{"compound": "cleavage of adsorbed Si2Cl6 into 2 surface-bound SiCl3 fragments on the silicon-terminated (011) surface of PtSi (unit cell with b < a < c)", "method": "RPBE//rev-vdW-DF2", "remark": "DFT didn't follow the whole path; the reactant is unbound in this method, so this means little", "activation barrier from the adsorbed reactant [eV]": 0.94}
{"compound": "conversion of the ring species cyclo[CH2CH2CH2CHCH]* to cyclo[CH2CH2CHCHCH]* with release of H* onto Rh(111)", "method": "r2SCAN+rVV10//rev-vdW-DF2", "remark": "the same calculation in rev-vdW-DF2 missed its lab check; the slab's lower magnetic state isn't used", "activation barrier from the adsorbed reactant [eV]": 0.40, "energy of the transition state relative to the gas-phase reactant [eV]": -1.38}
{"compound": "H transfer from adsorbed CHOH to the Ni/Si-terminated NiSi(010) surface (unit cell with b < a < c) to give HCO* and H*", "method": "rev-vdW-DF2", "remark": "this method missed its lab check", "activation barrier from the adsorbed reactant [eV]": 0.57}
{"compound": "SiC* -> C* + Si* on Al-terminated RuAl(100)", "method": "r2SCAN+rVV10//rev-vdW-DF2", "remark": "the same calculation in rev-vdW-DF2 missed its lab check", "activation barrier from the adsorbed reactant [eV]": 1.14}
{"compound": "Rh(C2H4)2* → Rh(C2H4)* + C2H4* on Al/Rh-terminated RhAl(110)", "method": "rev-vdW-DF2", "remark": "this method missed its lab check", "activation barrier from the adsorbed reactant [eV]": 1.01}
{"compound": "the reaction Ti(CH3CH(CH3)O)(CH3C(CH3)O)* → Ti(CH3CH(CH3)O)* + CH3C(CH3)O* on Si/Ti-terminated C54-TiSi2(131) (axes a < b < c)", "method": "rev-vdW-DF2", "remark": "this method missed its lab check; the saddle has no imaginary mode on a rigid slab; the barrier may be too low, as DFT didn't follow the whole path", "activation barrier from the adsorbed reactant [eV]": 1.92}
{"compound": "MoF2* → MoF* + F* on the Si-terminated Mo3Si(110) surface", "method": "RPBE//rev-vdW-DF2", "activation barrier from the adsorbed reactant [eV]": 0.09}
{"compound": "CH2NH* dissociation to CHNH* + H* at the (110) surface of tungsten", "method": "optB88-vdW//rev-vdW-DF2", "remark": "the same calculation in rev-vdW-DF2 missed its lab check", "activation barrier from the adsorbed reactant [eV]": 0.33, "energy of the transition state relative to the gas-phase reactant [eV]": -2.35}
{"compound": "decomposition SiClF* → SiCl* + F* over Ni-terminated δ-Ni2Si(100), indexed with b < a < c", "method": "RPBE//rev-vdW-DF2", "activation barrier from the adsorbed reactant [eV]": 1.00}
{"compound": "AlHBr* → AlH* + Br* on the Al-terminated Al3Ta(110) surface", "method": "r2SCAN+rVV10//rev-vdW-DF2", "remark": "the same calculation in rev-vdW-DF2 missed its lab check", "activation barrier from the adsorbed reactant [eV]": 0.60}
{"compound": "reaction Zn(N(CH3)2)(C2H5)* → Zn(C2H5)* + N(CH3)2* on Mo(110)", "method": "rev-vdW-DF2", "remark": "this method missed its lab check; only an estimate, as no saddle converged", "activation barrier from the adsorbed reactant [eV]": 0.14, "energy of the transition state relative to the gas-phase reactant [eV]": -2.54}
{"compound": "CCF2* dissociation to CCF* + F* at the (111) surface of iridium", "method": "rev-vdW-DF2", "remark": "this method missed its lab check", "activation barrier from the adsorbed reactant [eV]": 0.89}
{"compound": "the reaction Hf(NH)Cl* → HfNCl* + H* on Hf/N-terminated HfN(100)", "method": "r2SCAN+rVV10//rev-vdW-DF2", "remark": "the same calculation in rev-vdW-DF2 missed its lab check; the program warned about an electronic state; the barrier may be too low, as DFT didn't follow the whole path", "activation barrier from the adsorbed reactant [eV]": 1.15}
{"compound": "the reaction SiH3F* → SiH2F* + H* on Co/Si-terminated CoSi(100)", "method": "optB88-vdW//rev-vdW-DF2", "remark": "the same calculation in rev-vdW-DF2 missed its lab check; it probably has a faster way to split", "activation barrier from the adsorbed reactant [eV]": 0.24, "energy of the transition state relative to the gas-phase reactant [eV]": -0.86}
{"compound": "the reaction TiH(NH)F* → Ti(NH)F* + H* on N/Ti-terminated TiN(100)", "method": "r2SCAN+rVV10//rev-vdW-DF2", "remark": "the same calculation in rev-vdW-DF2 missed its lab check", "activation barrier from the adsorbed reactant [eV]": 1.45}
{"compound": "the reaction IrCp(CO)* → Ir(CO)* + (Cp)* on Si-terminated IrSi(011) (axes b < a < c)", "method": "RPBE//rev-vdW-DF2", "activation barrier from the adsorbed reactant [eV]": 0.20}
{"compound": "CHC(O)CF2O* dissociation to CHC(O)CFO* + F* at the (111) surface of copper", "method": "RPBE//rev-vdW-DF2", "activation barrier from the adsorbed reactant [eV]": 0.19}
{"compound": "dissociation of adsorbed SiF2N(CH3)2 into adsorbed N(CH3)2 and SiF2 on the Si-terminated NiSi2(111) surface", "method": "rev-vdW-DF2", "remark": "this method missed its lab check", "activation barrier from the adsorbed reactant [eV]": 0.60}
{"compound": "NiAl(110), Al/Ni-terminated: SiC* → C* + Si*", "method": "rev-vdW-DF2", "remark": "this method missed its lab check", "activation barrier from the adsorbed reactant [eV]": 0.76}
{"compound": "dissociation step Al(N(CH3)2)Br2_ads → Al(N(CH3)2)Br_ads + Br_ads at the Al-terminated (110) facet of Al3Ti", "method": "r2SCAN+rVV10//rev-vdW-DF2", "remark": "the same calculation in rev-vdW-DF2 missed its lab check", "activation barrier from the adsorbed reactant [eV]": 0.18, "energy of the transition state relative to the gas-phase reactant [eV]": -2.50}
{"compound": "*AlHI → *AlI + *H on the Al/Co-terminated CoAl(110) facet", "method": "RPBE//rev-vdW-DF2", "activation barrier from the adsorbed reactant [eV]": 0.02}
{"compound": "reaction Ir(Me-amd)(CO)* → Ir(CO)* + Me-amd* on Al/Ir-terminated IrAl(110)", "system": "Me-amd: N,N'-dimethylacetamidinate", "method": "r2SCAN+rVV10//rev-vdW-DF2", "remark": "the same calculation in rev-vdW-DF2 missed its lab check", "activation barrier from the adsorbed reactant [eV]": 0.55}
{"compound": "dissociation of adsorbed Mo(NH2)I into adsorbed Mo(NH)I and H on Mo/N-terminated β-Mo2N(001)", "method": "rev-vdW-DF2", "remark": "this method missed its lab check; the program warned about an electronic state", "activation barrier from the adsorbed reactant [eV]": 1.19}
{"compound": "the reaction CH3CHNCH3* → CH3CNCH3* + H* on Al/Sc-terminated Al3Sc(111)", "method": "optB88-vdW//rev-vdW-DF2", "remark": "the same calculation in rev-vdW-DF2 missed its lab check", "activation barrier from the adsorbed reactant [eV]": 0.52, "energy of the transition state relative to the gas-phase reactant [eV]": -1.30}